Computed values

| Compound | Space group | Method | Bulk modulus [GPa] |
|---|---|---|---|
| Sr2CaYMg8Pt4 | Cm | PET-OMat-S (machine-learned potential) | 47 |